First-principles data

DFT-PBEsol gives tetragonal Ti-Mo-Cu compound TiMoCu (P4/nmm) ((100) biaxial strain, ε = -0.75%) an electron-phonon mass enhancement parameter λ of 0.265 and an average distance an electron travels between collisions at room temperature of 10.14 nm.
DFT-r2SCAN predicts that orthorhombic scandium hafnium nitride (Sc2HfN2) (Immm) has an electron-phonon mass enhancement parameter λ of 0.473 and an average distance an electron travels between collisions at room temperature of 4.782 nm.
DFT-PBEsol predicts that orthorhombic Ag-Al compound AgAl (Cmme) has an electron-phonon mass enhancement parameter λ of 0.348 and an average distance an electron travels between collisions at room temperature of 12.93 nm.
DFT-r2SCAN predicts that cubic Cu-Sn compound Cu5Sn (F-43m) has an electron-phonon mass enhancement parameter λ of 0.684 and an average distance an electron travels between collisions at room temperature of 5.851 nm.
DFT-r2SCAN predicts that NbWSi (Fmmm) (on the lattice of HfWSi) has an electron-phonon mass enhancement parameter λ of 0.948 and an average distance an electron travels between collisions at room temperature of 2.005 nm.
DFT-r2SCAN gives Ti6GaSb (Pm-3) (remark: doubtful) an electron-phonon mass enhancement parameter λ of 0.979 and an average distance an electron travels between collisions at room temperature of 1.023 nm.
DFT-r2SCAN predicts that cubic Mg-Li-Ag compound Mg2LiAg (Fm-3m) has an electron-phonon mass enhancement parameter λ of 0.257 and an average distance an electron travels between collisions at room temperature of 21.45 nm.
DFT-r2SCAN gives WC-type niobium mononitride ((10-10) plane strained biaxially by -3%, remaining dimensions unchanged) (remark: doubtful) an electron-phonon mass enhancement parameter λ of 0.101 and an average distance an electron travels between collisions at room temperature of 25.93 nm. Experiment gives unstrained NbN (phase not stated) an electron–phonon coupling constant of 0.95 (femtosecond pump-probe reflectivity).
DFT-PBEsol predicts that monoclinic titanium zirconium nitride (Ti2Zr4N3) (Cm) (at the lattice parameters of Ti2Nb4N3) has an electron-phonon mass enhancement parameter λ of 0.594 and an average distance an electron travels between collisions at room temperature of 2.086 nm.
DFT-r2SCAN predicts that orthorhombic Mo-Nb-Al compound MoNbAl6 (Cmmm) has an electron-phonon mass enhancement parameter λ of 0.533 and an average distance an electron travels between collisions at room temperature of 4.030 nm.
DFT-r2SCAN gives orthorhombic W-Pt-Ni compound W2PtNi (Pmm2) an electron-phonon mass enhancement parameter λ of 0.333 and an average distance an electron travels between collisions at room temperature of 6.047 nm.
DFT-r2SCAN gives V2Ag2C (R-3m) (remark: doubtful) an electron-phonon mass enhancement parameter λ of 0.634.
DFT-PBEsol predicts that cubic Li-Rh-Ga compound Li2RhGa (F-43m) has an electron-phonon mass enhancement parameter λ of 0.290 and an average distance an electron travels between collisions at room temperature of 12.45 nm.
DFT-r2SCAN predicts that orthorhombic yttrium lanthanum silicide (YLaSi2) (Pmc2_1) (at the lattice parameters of CaLaSi2) has an electron-phonon mass enhancement parameter λ of 0.413 and an average distance an electron travels between collisions at room temperature of 3.954 nm.
DFT-r2SCAN predicts that CsCl-type AlPd has an electron-phonon mass enhancement parameter λ of 0.431 and an average distance an electron travels between collisions at room temperature of 14.52 nm.
DFT-r2SCAN gives cubic Ca-Ag-La compound CaAg2La (Fm-3m) (at the lattice parameters of CaMg2La) an electron-phonon mass enhancement parameter λ of 0.763 and an average distance an electron travels between collisions at room temperature of 3.145 nm.
DFT-PBEsol predicts that cubic Nb-Pd compound Nb3Pd (Pm-3n) (remark: doubtful) has an electron-phonon mass enhancement parameter λ of 2.180 and an average distance an electron travels between collisions at room temperature of 0.824 nm.
DFT-PBEsol predicts that Heusler GaCu2Sc (Fm-3m) has an electron-phonon mass enhancement parameter λ of 0.356 and an average distance an electron travels between collisions at room temperature of 7.736 nm.
DFT-PBEsol gives monoclinic Al-Cu compound Al2Cu (C2/c) an electron-phonon mass enhancement parameter λ of 0.392 and an average distance an electron travels between collisions at room temperature of 12.79 nm.
DFT-r2SCAN predicts that orthorhombic W-Ru-Cu compound WRu2Cu (Cmcm) has an electron-phonon mass enhancement parameter λ of 0.416 and an average distance an electron travels between collisions at room temperature of 3.570 nm.
DFT-r2SCAN predicts that orthorhombic Ta-Al compound Ta3Al (Cmcm) has an electron-phonon mass enhancement parameter λ of 0.298 and an average distance an electron travels between collisions at room temperature of 5.636 nm.
DFT-r2SCAN predicts that V6WMo (Amm2) has an electron-phonon mass enhancement parameter λ of 0.783 and an average distance an electron travels between collisions at room temperature of 2.990 nm.
DFT-r2SCAN predicts that Ti4AuIn3 (P4/mmm) (on the lattice of Zr4AuIn3) (remark: doubtful) has an electron-phonon mass enhancement parameter λ of 0.489.
DFT-r2SCAN predicts that ScHfIrAg (F-43m) has an electron-phonon mass enhancement parameter λ of 0.730 and an average distance an electron travels between collisions at room temperature of 2.807 nm.